DFT results

SrFeO2 in P4/mmm, +1.6% biaxial strain in the (001) plane | DFT-PBE | magnetic moment: 0.77 μ_B/atom
La3YO6 in R-3 | DFT-PBE | lattice parameter along the a axis: 10.17 Å | unit-cell parameter c: 11.84 Å | mass density: 5.658 g cm⁻³ | nearest-neighbor distance averaged over all atoms: 2.320 Å | shortest O–X distance (X in the first shell): 2.279 Å | maximum first-shell O–neighbour separation r<sub>max</sub>: 2.536 Å
Zr2TaNbSi4 in P2/m, +1% biaxial strain in the (100) plane | DFT-r2SCAN | DOS near E<sub>F</sub> (about ±0.2 eV): 0.559 states/eV per atom | E<sub>strain</sub>: 1.613 meV atom⁻¹ | average in-plane normal stress (+ tensile, − compressive): 1.365 GPa
Ba<sub>3</sub>Hf<sub>2</sub>SnO<sub>9</sub> in Pmmm, same cell size and shape as Ba<sub>3</sub>Ti<sub>2</sub>SnO<sub>9</sub> | DFT-PBE | average electron effective mass: 0.46 mₑ